DFT results

compound; space group; system; functional; lattice constant a [Å]; lattice constant c [Å]; density [g/cm³]; mean distance to the nearest neighbour [Å]; shortest distance from Te to its first shell of neighbours [Å]; longest distance from Te to its first shell of neighbours [Å]
tetragonal ordered In0.75Ga0.25Te; #97; +1.5% biaxial strain in the (110) plane; r2SCAN; 8.495; 7.294; 5.834; 3.024; 2.834; 2.842